Relaxed structures from a DFT study of interstitial H near the interface of SiO2 on the polar faces of 4H-SiC (model 3)

They can include metastable forms and reference structures, such as a clean host or a free molecule. Learned potentials proposed many of the starting structures, and made any amorphous part.

A periodic cell (C91H9O62Si119, net moment 1 μB), relaxed in r2SCAN:
281
Lattice="11.0972 0 0 -0.4268 11.089 0 -0.2774 0.1456 26.3739" pbc="T T T"
C 4.12 4.499 0.597
C 3.27 7.485 0.572
C 0.032 0.059 0.734
C 8.026 0.789 0.663
C 5.025 1.531 0.69
C 1.956 2.187 0.745
C 10.125 3.015 0.719
C 7.132 3.767 0.666
C 1.151 5.22 0.73
C 5.501 9.649 0.667
C 9.29 5.968 0.778
C 6.31 6.713 0.75
C 8.5 8.986 0.814
C 2.412 10.416 0.83
C 0.33 8.177 0.954
Si 3.712 2.756 1.228
Si 9.765 1.267 1.264
Si 6.733 2.031 1.3
Si 0.722 3.498 1.326
Si 8.844 4.244 1.311
Si 5.847 4.985 1.294
Si 2.861 5.742 1.253
Si 8.026 7.207 1.336
Si 5.009 7.944 1.289
Si 4.185 10.89 1.273
Si -0.113 6.444 1.355
Si 2.042 8.666 1.366
Si 10.211 9.463 1.403
Si 7.165 10.187 1.362
Si 1.62 0.546 1.61
C 9.724 1.279 3.192
C 6.723 2.025 3.19
C 3.719 2.764 3.157
C 0.742 3.499 3.221
C 8.85 4.239 3.207
C 5.856 4.983 3.185
C 2.88 5.733 3.167
C 8.013 7.219 3.222
C 5.006 7.943 3.188
C 7.159 10.166 3.234
C 4.165 10.892 3.19
C -0.103 6.455 3.251
C 2.044 8.67 3.263
C 10.166 9.435 3.288
C 1.61 0.545 3.401
Si 6.296 0.302 3.841
Si 8.434 2.512 3.829
Si 5.433 3.259 3.812
Si 2.454 4.003 3.82
Si 7.573 5.477 3.83
Si 4.58 6.218 3.822
Si 6.72 8.434 3.841
Si 3.34 1.05 3.877
Si 0.307 1.794 3.898
Si 10.56 4.733 3.857
Si 1.607 6.946 3.863
Si 9.722 7.698 3.872
Si 3.745 9.173 3.858
Si 0.764 9.889 3.939
Si 8.87 10.659 3.871
C 6.297 0.296 5.736
C 8.434 2.514 5.729
C 5.439 3.257 5.713
C 2.459 4.002 5.726
C 7.575 5.477 5.727
C 4.584 6.218 5.722
C 6.719 8.429 5.736
C 3.326 1.046 5.765
C 0.317 1.788 5.78
C 10.569 4.739 5.751
C 1.609 6.952 5.758
C 9.717 7.696 5.764
C 3.74 9.175 5.754
C 0.758 9.902 5.813
C 8.864 10.65 5.763
Si 6.721 2.024 6.346
Si 5.863 4.985 6.344
Si 1.608 0.554 6.401
Si 9.71 1.287 6.381
Si 3.739 2.775 6.364
Si 0.755 3.514 6.381
Si 8.86 4.244 6.354
Si 2.885 5.722 6.37
Si -0.098 6.465 6.385
Si 8.005 7.201 6.364
Si 5.012 7.937 6.368
Si 2.039 8.67 6.406
Si 10.14 9.417 6.409
Si 7.152 10.15 6.368
Si 4.169 10.896 6.38
C 6.719 2.019 8.23
C 3.732 2.773 8.247
C 8.869 4.248 8.236
C 5.861 4.986 8.232
C 8.011 7.203 8.249
C 1.603 0.555 8.295
C 9.714 1.281 8.257
C 0.76 3.514 8.271
C 2.881 5.724 8.262
C -0.092 6.475 8.276
C 5.008 7.933 8.257
C 2.033 8.675 8.296
C 10.143 9.42 8.3
C 7.154 10.141 8.256
C 4.161 10.893 8.263
Si 7.153 3.753 8.835
Si 10.987 0.058 8.93
Si 8.006 0.783 8.863
Si 5.002 1.537 8.871
Si 2.039 2.283 8.918
Si 10.144 3.004 8.875
Si 4.151 4.49 8.886
Si 1.178 5.24 8.911
Si 9.297 5.98 8.88
Si 6.306 6.712 8.868
Si 3.305 7.439 8.921
Si 0.327 8.197 8.944
Si 8.441 8.916 8.92
Si 5.442 9.658 8.884
Si 2.455 10.403 8.916
C 7.999 0.77 10.736
C 7.158 3.755 10.699
C 6.314 6.715 10.747
C 10.98 0.066 10.842
C 4.991 1.536 10.756
C 2.042 2.29 10.827
C 10.145 2.994 10.755
C 4.143 4.49 10.78
C 1.173 5.243 10.812
C 9.314 5.984 10.767
C 3.296 7.434 10.831
C 8.451 8.906 10.835
C 5.439 9.651 10.77
C 2.452 10.408 10.811
C 0.333 8.211 10.866
Si 6.718 2.023 11.287
Si 8.876 4.247 11.313
Si 5.872 4.986 11.309
Si 1.603 0.561 11.441
Si 9.664 1.294 11.429
Si 0.736 3.517 11.414
Si 8.02 7.16 11.439
Si 5.02 7.92 11.393
Si 7.151 10.139 11.39
Si 4.168 10.892 11.393
Si 3.758 2.781 11.469
Si 2.869 5.703 11.475
Si -0.09 6.48 11.465
Si 2.047 8.699 11.493
Si 10.146 9.439 11.517
C 6.713 2.002 13.097
C 8.902 4.259 13.135
C 5.854 4.991 13.126
C 1.604 0.593 13.325
C 0.706 3.523 13.295
C 5.025 7.887 13.267
C 7.137 10.115 13.266
C 4.188 10.888 13.277
C 9.61 1.304 13.356
C 3.789 2.787 13.45
C 2.862 5.681 13.435
C -0.066 6.491 13.385
C 8.025 7.115 13.367
C 2.078 8.727 13.429
C 10.152 9.465 13.482
Si 6.32 0.338 13.777
Si 0.237 1.8 13.846
Si 6.737 8.357 13.849
Si 3.358 1.03 13.92
Si 8.281 2.659 13.864
Si 5.645 3.306 13.894
Si 10.51 4.764 13.889
Si 7.533 5.271 13.886
Si 4.63 6.145 13.862
Si 2.386 3.92 14.044
Si 1.648 7 14.034
Si 9.713 7.688 14.021
Si 3.852 9.166 13.967
Si 8.775 10.666 14.004
Si 0.804 9.998 14.071
C 7.161 3.734 15.114
O 6.441 0.558 15.395
O 3.422 0.851 15.544
O 0.09 1.869 15.46
O 10.207 4.828 15.52
O 4.849 5.948 15.474
H 9.7 7.654 15.504
O 6.699 8.256 15.476
O 4.22 9.148 15.601
O 8.453 10.68 15.639
O 2.048 3.642 15.68
O 1.773 7.199 15.67
O 1.013 10.247 15.718
H 7.167 3.728 16.199
Si 1.014 2.65 16.526
Si 5.542 8.747 16.5
Si 7.104 11.105 16.459
Si 2.4 0.17 16.598
Si 10.511 4.883 17.105
Si 4.704 6.045 17.07
Si 1.864 6.755 17.223
O 1.705 1.449 17.343
O 6.293 9.953 17.287
O 7.91 1.204 17.467
O 0.004 3.432 17.519
O 0.584 5.879 17.501
O 3.171 5.862 17.487
O 5.202 7.531 17.511
O 5.504 4.851 17.783
O 2.73 10.53 17.81
O 9.32 5.491 18.026
O 1.839 7.86 18.402
Si 7.607 1.676 18.961
O 7.036 3.185 19.007
Si 5.719 4.103 19.197
Si 9.641 6.263 19.446
O 10.526 7.642 19.43
Si 2.597 10.527 19.424
O 4.464 3.175 19.632
O 6.538 0.687 19.69
Si 0.931 8.21 19.712
O 9.002 1.63 19.783
O 1.177 9.82 19.843
O 3.858 9.622 19.91
O 8.196 6.668 20.023
O 3.074 0.934 20.059
O 5.971 5.234 20.32
O 10.438 5.161 20.346
O 5.921 7.892 20.484
Si 3.848 2.176 20.762
Si 6.778 6.556 20.776
Si 4.811 8.941 21.025
O 1.403 7.595 21.146
Si 6.288 0.611 21.303
Si 9.06 1.7 21.391
O 5.03 1.546 21.676
O 2.908 3.026 21.758
O 9.44 3.189 21.849
Si 10.366 4.507 21.822
O 5.602 10.167 21.753
O 10.118 0.645 21.99
O 7.606 1.258 21.984
O 3.862 8.111 22.025
O 2.852 5.672 22.059
Si 2.523 7.248 22.264
O 7.083 6.37 22.36
O 0.706 4.18 22.456
Si 2.312 4.252 22.619
O 9.635 5.591 22.751
O 8.751 9.625 23.256
Si 8.237 5.989 23.415
Si 9.501 11.054 23.436
O 2.066 7.559 23.818
O -0.121 11.06 24.094
O 2.715 4.2 24.204
O 8.603 7.26 24.316
H -0.026 8.288 24.395
Si 8.046 8.74 24.417
O 9.021 0.82 24.457
O 7.785 4.879 24.47
O 6.437 8.636 24.506
O 5.284 4.128 24.6
O 7.138 2.423 24.659
O 3.949 9.12 24.676
O 5.942 11.115 24.66
O 4.11 6.409 24.762
Si 3.18 7.726 25.034
Si 3.927 4.826 25.104
H -0.225 8.37 25.108
Si 7.588 0.987 25.185
Si 6.762 3.872 25.187
Si 5.373 9.684 25.183
Si 0.822 0.397 25.552
O 1.367 1.97 25.699
O 8.527 9.438 25.787
O 1.741 10.547 25.779
H 4.754 1.659 25.965
H 9.881 3.185 25.994
H 0.819 5.357 26.005
H 6.055 6.858 26.029
H 9.045 6.13 26.063

A periodic cell (C91H9O62Si119, charge +1), relaxed in r2SCAN:
281
Lattice="11.0972 0 0 -0.4268 11.089 0 -0.2774 0.1456 26.3739" pbc="T T T"
C 4.131 4.493 0.593
C 3.269 7.473 0.577
C 0.259 8.214 0.647
C 0.027 0.079 0.733
C 8.027 0.795 0.657
C 5.022 1.522 0.682
C 1.967 2.181 0.738
C 10.13 3.024 0.712
C 7.138 3.769 0.664
C 1.173 5.215 0.722
C 6.318 6.708 0.744
C 5.502 9.646 0.662
C 9.315 5.982 0.783
C 8.501 8.989 0.802
C 2.384 10.39 0.827
Si 3.72 2.752 1.229
Si 9.756 1.283 1.268
Si 6.734 2.03 1.299
Si 0.728 3.488 1.324
Si 8.847 4.245 1.314
Si 5.854 4.98 1.296
Si 2.883 5.722 1.263
Si 8.029 7.21 1.339
Si 5.027 7.942 1.294
Si 4.186 10.883 1.269
Si -0.081 6.4 1.374
Si 2.113 8.645 1.413
Si 10.188 9.507 1.406
Si 7.164 10.194 1.357
Si 1.614 0.552 1.612
C 9.726 1.28 3.188
C 6.724 2.022 3.186
C 3.723 2.759 3.154
C 0.748 3.498 3.213
C 8.854 4.239 3.203
C 5.86 4.98 3.183
C 2.887 5.725 3.168
C -0.088 6.468 3.23
C 8.017 7.217 3.217
C 5.009 7.939 3.186
C 7.162 10.164 3.226
C 4.161 10.885 3.181
C 2.023 8.652 3.251
C 10.176 9.43 3.265
C 1.612 0.543 3.397
Si 6.298 0.3 3.841
Si 8.434 2.511 3.833
Si 5.437 3.256 3.816
Si 2.461 3.995 3.826
Si 7.575 5.475 3.834
Si 4.588 6.211 3.83
Si 6.724 8.434 3.845
Si 3.342 1.049 3.881
Si 0.307 1.794 3.903
Si 10.563 4.73 3.853
Si 1.617 6.927 3.879
Si 9.72 7.7 3.872
Si 3.752 9.169 3.858
Si 0.759 9.895 3.944
Si 8.871 10.66 3.869
C 6.298 0.293 5.73
C 8.435 2.512 5.726
C 5.442 3.255 5.711
C 2.462 3.998 5.724
C 10.573 4.741 5.741
C 7.577 5.475 5.725
C 4.586 6.215 5.721
C 6.721 8.427 5.733
C 3.735 9.171 5.744
C 3.328 1.044 5.762
C 0.319 1.787 5.776
C 1.611 6.948 5.758
C 9.721 7.695 5.756
C 0.76 9.899 5.807
C 8.868 10.647 5.754
Si 6.722 2.021 6.349
Si 5.866 4.982 6.35
Si 1.61 0.554 6.406
Si 9.711 1.285 6.384
Si 3.742 2.772 6.369
Si 0.758 3.513 6.385
Si 8.862 4.243 6.356
Si 2.889 5.717 6.378
Si -0.097 6.464 6.39
Si 8.007 7.199 6.367
Si 5.014 7.933 6.371
Si 2.039 8.668 6.412
Si 10.141 9.414 6.413
Si 7.154 10.148 6.37
Si 4.17 10.894 6.382
C 6.72 2.017 8.227
C 3.733 2.771 8.246
C 8.872 4.247 8.232
C 5.863 4.984 8.23
C 8.014 7.202 8.246
C 1.604 0.552 8.293
C 9.716 1.279 8.254
C 0.761 3.513 8.268
C 2.883 5.722 8.262
C -0.091 6.474 8.274
C 5.009 7.932 8.254
C 2.035 8.673 8.294
C 10.144 9.418 8.297
C 7.156 10.139 8.252
C 4.162 10.889 8.258
Si 7.155 3.752 8.837
Si 10.988 0.056 8.933
Si 8.007 0.781 8.865
Si 5.003 1.535 8.874
Si 2.04 2.282 8.921
Si 10.146 3.002 8.877
Si 4.153 4.487 8.891
Si 1.18 5.237 8.916
Si 9.298 5.978 8.884
Si 6.308 6.711 8.87
Si 3.306 7.437 8.925
Si 0.328 8.195 8.949
Si 8.442 8.914 8.923
Si 5.444 9.656 8.887
Si 2.457 10.401 8.92
C 8.001 0.769 10.734
C 7.16 3.754 10.698
C 6.316 6.714 10.746
C 10.981 0.064 10.84
C 4.992 1.534 10.754
C 2.043 2.288 10.826
C 10.146 2.992 10.753
C 4.144 4.489 10.781
C 1.174 5.241 10.812
C 9.316 5.983 10.766
C 3.297 7.433 10.831
C 8.453 8.905 10.833
C 5.441 9.649 10.768
C 2.453 10.406 10.81
C 0.334 8.209 10.865
Si 6.72 2.021 11.288
Si 8.878 4.246 11.316
Si 5.873 4.985 11.313
Si 1.604 0.559 11.444
Si 9.665 1.292 11.432
Si 0.737 3.515 11.417
Si 8.021 7.159 11.442
Si 5.021 7.919 11.397
Si 7.152 10.138 11.393
Si 4.169 10.891 11.396
Si 3.759 2.779 11.473
Si 2.87 5.702 11.48
Si -0.089 6.478 11.469
Si 2.048 8.697 11.497
Si 10.147 9.438 11.521
C 6.714 2.001 13.097
C 8.903 4.258 13.136
C 5.855 4.99 13.128
C 1.605 0.592 13.325
C 0.707 3.522 13.295
C 5.026 7.885 13.268
C 7.138 10.114 13.265
C 4.188 10.887 13.276
C 9.611 1.303 13.355
C 3.79 2.785 13.45
C 2.864 5.68 13.438
C -0.064 6.49 13.387
C 8.025 7.114 13.368
C 2.079 8.726 13.431
C 10.153 9.464 13.482
Si 6.321 0.337 13.777
Si 0.238 1.799 13.849
Si 3.359 1.028 13.922
Si 8.282 2.657 13.866
Si 5.646 3.304 13.896
Si 10.511 4.763 13.892
Si 7.535 5.269 13.889
Si 4.631 6.143 13.871
Si 6.738 8.356 13.852
Si 2.386 3.918 14.048
Si 1.649 7 14.04
Si 9.714 7.687 14.023
Si 3.852 9.165 13.969
Si 8.776 10.665 14.005
Si 0.805 9.997 14.074
C 7.162 3.732 15.115
O 6.441 0.557 15.392
O 3.423 0.849 15.545
O 0.09 1.87 15.461
O 10.206 4.829 15.522
O 4.851 5.942 15.482
H 9.7 7.654 15.506
O 6.698 8.257 15.478
O 4.22 9.15 15.601
O 8.454 10.681 15.638
O 2.048 3.641 15.681
O 1.773 7.199 15.677
O 1.015 10.246 15.72
H 7.168 3.726 16.2
Si 1.013 2.65 16.529
Si 5.541 8.75 16.502
Si 7.104 11.105 16.457
Si 2.401 0.171 16.6
Si 10.508 4.883 17.108
Si 4.705 6.049 17.08
Si 1.861 6.755 17.232
O 1.706 1.449 17.345
O 6.293 9.956 17.288
O 7.905 1.207 17.464
O 0.003 3.432 17.522
O 0.578 5.882 17.506
O 3.17 5.864 17.495
O 5.198 7.539 17.515
O 5.514 4.871 17.811
O 2.73 10.533 17.816
O 9.315 5.487 18.031
O 1.833 7.855 18.419
Si 7.602 1.669 18.959
O 7.038 3.18 19.019
Si 5.726 4.105 19.213
Si 9.627 6.269 19.444
O 10.508 7.649 19.427
Si 2.586 10.531 19.427
O 4.468 3.175 19.635
O 6.538 0.677 19.693
Si 0.91 8.222 19.711
O 9 1.615 19.78
O 1.16 9.831 19.84
O 3.836 9.614 19.927
O 8.182 6.676 20.024
O 3.073 0.935 20.073
O 5.985 5.213 20.363
O 10.425 5.175 20.36
O 5.881 7.87 20.518
Si 3.856 2.177 20.765
Si 6.775 6.553 20.792
Si 4.78 8.934 21.045
O 1.358 7.622 21.166
Si 6.287 0.597 21.303
Si 9.055 1.697 21.383
O 5.039 1.546 21.681
O 2.931 3.041 21.768
O 9.409 3.193 21.841
Si 10.36 4.493 21.819
O 5.584 10.157 21.766
O 10.14 0.671 21.998
O 7.617 1.221 21.992
O 2.799 5.695 22.096
O 3.817 8.128 22.061
Si 2.469 7.272 22.284
O 0.696 4.134 22.449
O 7.114 6.402 22.38
Si 2.298 4.248 22.62
O 9.659 5.566 22.789
O 8.73 9.642 23.241
Si 8.267 6.005 23.425
Si 9.496 11.061 23.424
O 2.014 7.588 23.859
O -0.133 11.003 24.107
O 2.703 4.195 24.212
O 8.681 7.287 24.313
Si 8.052 8.744 24.401
O 9.04 0.825 24.469
O 7.777 4.932 24.508
O 6.448 8.62 24.519
O 5.285 4.129 24.598
O 7.16 2.441 24.651
O 3.953 9.121 24.686
O 5.96 11.112 24.66
O 4.097 6.408 24.761
Si 3.18 7.727 25.023
Si 3.923 4.819 25.095
Si 7.597 1 25.174
Si 6.767 3.885 25.182
Si 5.384 9.683 25.177
Si 0.803 0.401 25.545
O 1.395 1.949 25.69
O 8.549 9.429 25.779
O 1.696 10.492 25.79
H 4.753 1.657 25.957
H 9.879 3.19 25.987
H 0.841 5.348 25.997
H 6.06 6.854 26.023
H 9.062 6.121 26.067
H 10.503 7.982 26.149
H 0.641 8.83 26.235

A periodic cell (C91H9O62Si119, charge +1), relaxed in r2SCAN:
281
Lattice="11.0972 0 0 -0.4268 11.089 0 -0.2774 0.1456 26.3739" pbc="T T T"
C 4.124 4.496 0.592
C 3.273 7.483 0.57
C 0.009 0.063 0.673
C 8.02 0.796 0.682
C 5.025 1.529 0.691
C 1.962 2.192 0.735
C 10.126 3.022 0.719
C 7.136 3.764 0.661
C 1.153 5.227 0.726
C 6.311 6.713 0.741
C 5.503 9.65 0.658
C 9.296 5.973 0.776
C 0.331 8.178 0.769
C 8.502 8.992 0.803
C 2.414 10.41 0.831
Si 3.717 2.761 1.234
Si 9.764 1.295 1.305
Si 6.72 2.045 1.323
Si 0.727 3.509 1.323
Si 8.846 4.254 1.317
Si 5.847 4.986 1.294
Si 2.865 5.74 1.255
Si 8.025 7.205 1.33
Si 5.007 7.939 1.29
Si 4.187 10.889 1.283
Si -0.106 6.46 1.356
Si 2.028 8.653 1.363
Si 10.224 9.442 1.389
Si 7.161 10.178 1.374
Si 1.617 0.555 1.595
C 9.726 1.279 3.197
C 6.723 2.026 3.196
C 3.719 2.764 3.155
C 0.746 3.501 3.212
C 8.852 4.241 3.204
C 5.858 4.983 3.18
C 2.883 5.732 3.164
C -0.099 6.463 3.236
C 8.014 7.221 3.212
C 5.007 7.944 3.183
C 2.037 8.667 3.245
C 7.16 10.166 3.233
C 4.166 10.89 3.188
C 10.174 9.432 3.26
C 1.603 0.543 3.381
Si 6.296 0.301 3.85
Si 8.434 2.519 3.839
Si 5.432 3.262 3.82
Si 2.456 4.005 3.823
Si 7.574 5.48 3.832
Si 4.581 6.217 3.824
Si 6.719 8.431 3.844
Si 3.339 1.05 3.875
Si 0.312 1.799 3.903
Si 10.564 4.741 3.854
Si 1.609 6.945 3.864
Si 9.724 7.698 3.869
Si 3.74 9.169 3.855
Si 0.765 9.886 3.934
Si 8.876 10.651 3.87
C 6.299 0.296 5.735
C 8.436 2.514 5.729
C 5.44 3.258 5.713
C 2.46 4.002 5.723
C 10.572 4.741 5.744
C 7.577 5.478 5.723
C 4.586 6.218 5.718
C 6.72 8.429 5.733
C 3.738 9.174 5.746
C 3.324 1.045 5.757
C 0.32 1.789 5.775
C 1.61 6.952 5.753
C 9.719 7.698 5.756
C 0.759 9.903 5.803
C 8.868 10.649 5.755
Si 5.865 4.987 6.348
Si 1.609 0.553 6.403
Si 9.712 1.286 6.383
Si 6.721 2.024 6.351
Si 3.739 2.775 6.366
Si 0.757 3.516 6.383
Si 8.863 4.247 6.356
Si 2.887 5.723 6.372
Si -0.096 6.467 6.385
Si 8.007 7.202 6.366
Si 5.013 7.937 6.369
Si 2.04 8.67 6.407
Si 10.143 9.416 6.41
Si 7.154 10.149 6.37
Si 4.168 10.894 6.381
C 6.721 2.02 8.228
C 3.733 2.772 8.245
C 8.871 4.249 8.233
C 5.863 4.986 8.23
C 8.014 7.204 8.246
C 1.605 0.554 8.292
C 9.716 1.28 8.254
C 0.761 3.514 8.268
C 2.883 5.725 8.26
C -0.091 6.476 8.273
C 5.01 7.934 8.254
C 2.035 8.676 8.292
C 10.145 9.42 8.297
C 7.157 10.141 8.253
C 4.162 10.892 8.259
Si 7.155 3.754 8.837
Si 10.989 0.058 8.932
Si 8.008 0.783 8.864
Si 5.003 1.537 8.873
Si 2.04 2.283 8.919
Si 10.146 3.004 8.876
Si 4.153 4.49 8.887
Si 1.18 5.24 8.913
Si 9.299 5.98 8.882
Si 6.308 6.713 8.869
Si 3.306 7.439 8.922
Si 0.329 8.196 8.946
Si 8.443 8.916 8.921
Si 5.444 9.658 8.885
Si 2.457 10.402 8.918
C 8.002 0.77 10.735
C 7.16 3.755 10.698
C 6.317 6.716 10.746
C -0.115 0.066 10.841
C 4.994 1.536 10.754
C 2.044 2.289 10.825
C 10.147 2.994 10.753
C 4.145 4.49 10.779
C 1.175 5.243 10.811
C 9.316 5.984 10.765
C 3.298 7.434 10.83
C 8.454 8.906 10.833
C 5.442 9.651 10.768
C 2.454 10.407 10.81
C 0.335 8.211 10.864
Si 6.721 2.022 11.287
Si 8.879 4.248 11.314
Si 5.874 4.986 11.311
Si 1.606 0.56 11.443
Si 9.666 1.294 11.431
Si 0.739 3.517 11.415
Si 8.022 7.16 11.44
Si 5.022 7.92 11.395
Si 7.153 10.139 11.392
Si 4.171 10.892 11.395
Si 3.76 2.78 11.47
Si 2.871 5.703 11.477
Si -0.087 6.48 11.466
Si 2.049 8.698 11.495
Si 10.148 9.439 11.519
C 6.716 2.002 13.097
C 8.905 4.259 13.136
C 5.857 4.991 13.127
C 1.607 0.593 13.326
C 0.709 3.522 13.295
C 5.028 7.886 13.268
C 7.14 10.115 13.266
C 4.191 10.888 13.278
C 9.613 1.304 13.357
C 3.792 2.786 13.45
C 2.865 5.681 13.436
C -0.063 6.491 13.386
C 8.027 7.115 13.367
C 2.08 8.726 13.431
C 10.155 9.465 13.482
Si 6.323 0.339 13.778
Si 0.24 1.799 13.848
Si 3.362 1.029 13.921
Si 8.284 2.659 13.865
Si 5.648 3.305 13.895
Si 10.514 4.763 13.889
Si 7.536 5.271 13.886
Si 4.632 6.144 13.867
Si 6.74 8.357 13.851
Si 2.389 3.919 14.045
Si 1.65 7 14.037
Si 9.715 7.688 14.021
Si 3.854 9.166 13.968
Si 8.779 10.665 14.004
Si 0.807 9.997 14.073
C 7.164 3.734 15.114
O 6.446 0.56 15.396
O 3.426 0.851 15.546
O 0.096 1.868 15.462
O 10.213 4.828 15.521
O 4.851 5.942 15.48
H 9.702 7.654 15.505
O 6.7 8.257 15.477
O 4.22 9.148 15.603
O 8.457 10.679 15.64
O 2.053 3.642 15.681
O 1.775 7.195 15.676
O 1.019 10.246 15.721
H 7.17 3.73 16.2
Si 1.021 2.649 16.527
Si 5.542 8.747 16.5
Si 7.107 11.098 16.456
Si 2.404 0.171 16.598
Si 10.516 4.881 17.105
Si 4.705 6.046 17.075
Si 1.865 6.753 17.228
O 1.711 1.448 17.348
O 6.292 9.953 17.29
O 7.913 1.192 17.478
O 0.013 3.432 17.523
O 0.579 5.886 17.513
O 3.172 5.861 17.496
O 5.201 7.534 17.515
O 5.511 4.863 17.806
O 2.735 10.533 17.817
O 9.321 5.477 18.032
O 1.841 7.855 18.416
Si 7.601 1.665 18.963
O 7.034 3.172 19.023
Si 5.724 4.104 19.21
Si 9.635 6.266 19.439
O 10.517 7.645 19.43
Si 2.594 10.525 19.426
O 4.471 3.172 19.644
O 6.558 0.669 19.722
Si 0.922 8.215 19.711
O 8.994 1.625 19.801
O 1.168 9.827 19.846
O 3.845 9.608 19.925
O 8.189 6.679 20.012
O 3.091 0.923 20.085
O 5.989 5.216 20.354
O 10.421 5.171 20.367
O 5.898 7.878 20.509
Si 3.865 2.171 20.773
Si 6.782 6.555 20.779
Si 4.784 8.923 21.043
O 1.365 7.617 21.167
Si 6.291 0.584 21.326
Si 9.032 1.73 21.397
O 5.058 1.555 21.694
O 2.928 3.021 21.774
Si 10.36 4.503 21.83
O 5.577 10.148 21.782
O 9.372 3.218 21.866
O 10.152 0.735 22.029
O 7.636 1.181 22.042
O 3.829 8.099 22.047
O 2.787 5.675 22.083
Si 2.475 7.254 22.285
O 0.69 4.105 22.448
O 7.124 6.403 22.364
Si 2.295 4.232 22.623
O 9.672 5.577 22.805
O 8.718 9.665 23.235
Si 8.268 6.013 23.42
Si 9.575 11.01 23.375
O 2.022 7.57 23.852
O -0.095 11.002 24.101
O 2.709 4.178 24.207
O 8.68 7.304 24.294
Si 8.041 8.745 24.406
O 7.756 4.947 24.496
O 6.44 8.638 24.486
O 9.125 0.744 24.634
O 7.268 2.452 24.626
O 5.283 4.071 24.607
O 5.947 11.119 24.646
O 4.102 6.387 24.745
O 3.954 9.101 24.669
Si 3.175 7.707 25.035
Si 3.927 4.803 25.097
Si 7.503 1.014 25.246
Si 6.775 3.885 25.185
Si 5.366 9.67 25.181
Si 0.909 0.392 25.537
H 9.641 0.484 25.467
O 1.401 1.967 25.673
O 8.513 9.465 25.768
O 1.791 10.527 25.762
H 4.742 1.667 25.966
H 9.878 3.194 25.994
H 0.824 5.368 26
H 6.049 6.852 26.019
H 0.057 8.324 26.045
H 9.056 6.127 26.061
